PBEsol gives K2AgVCl6 in P-3m1 a magnetic moment of 0.2 μB per atom.